## amorphous InGaZnO4 (cooled at 270 K/ps), hydroxyl's O at interstitial H (charge -1; with two electrons trapped on metals)
LAK ΔSCF on r²SCAN geometries results
remark: a learned potential made the glass; some sites may ionize in a larger cell; some sites aren't minima in HSE06; most sites include a lasting rearrangement of the glass; most sites are probably less stable than at charge +1
1σ spread of the O 1s core-level binding-energy shift over 34 sites: 0.53 eV